Computed values

r²SCAN run on CdHf(BO3)2 in R-3 finished: Bader volume averaged over Cd sites = 14.2 Å^3, Bader volume averaged over Hf sites = 9.9 Å^3, Bader volume averaged over B sites = 1.5 Å^3, Bader volume averaged over O sites = 13.6 Å^3
r²SCAN run on orthorhombic NiCeBaS3 in Cmcm finished: valence-band effective DOS at 300 K = 5.1e+19 per cm³, valence-band separation Ev1 − Ev2 within the VBM spin channel = 0.02 eV, E_VBM − E_VBM(opposite spin) = 0.34 eV
r²SCAN run on monoclinic Na2In2B2P4O18H2 in P21/c finished: E_above_hull = 0.0 meV/atom, E_coh = 5.23 eV/atom, D_calc = 3.53 g/cm³; vs observed: Na2In2B2P4O18H2 (monoclinic): density 3.513 g/cm³ (calculated from X-ray cell)
r²SCAN run on orthorhombic In2Ni3Mg in Cmmm finished: hyperbolic bandwidth = 0.00 eV, mean interband ε″ (800–2500 nm) = 17
r²SCAN run on hexagonal Al2FeHf6 in P-62m finished: mean Bader charge on hafnium atoms = 0.81 e, mean Bader charge on iron atoms = -2.13 e, mean Bader charge on aluminum atoms = -1.36 e
r²SCAN run on hexagonal BePtPa in P63/mmc finished: Vzz at the Be nucleus = 0.63 ×10²¹ V/m², EFG asymmetry (Be) = 0.00, Be NQCC (absolute value) = 0.803 MHz, highest nuclear quadrupole resonance frequency of beryllium = 0.402 MHz
r2SCAN+U run on monoclinic MoCr3Na3O8 in C2/m finished: volume = 11.2 A^3/atom
r²SCAN run on trigonal Cr2PdSrO8 in P-3 finished: magnetisation μ0M = 0.13 T
r2SCAN+U run on CsSn2VF8 in P-1 finished: magnetic moment per atom = 0.17 μ_B/atom
r²SCAN run on hexagonal Sn2AlZr6 in P-62m finished: elastic stiffness C11 = 195 GPa, elastic stiffness C12 = 72.9 GPa, elastic stiffness C13 = 80.7 GPa, elastic stiffness C33 = 140 GPa, elastic stiffness C44 = 71.9 GPa
r²SCAN run on PmOCl in P4/nmm finished: volume = 18.2 A^3/atom
r²SCAN run on tetragonal Ir2NiScB in P4/mmm finished: 3d orbital population per Sc atom (occupied states) = 1.7, scandium 3d band centre (filled states only, Fermi level at zero) = -3.13 eV, 3d orbital population per Ni atom (occupied states) = 8.8, nickel 3d band centre (filled states only, Fermi level at zero) = -2.13 eV, 5d orbital population per Ir atom (occupied states) = 8.0, iridium 5d band centre (filled states only, Fermi level at zero) = -3.48 eV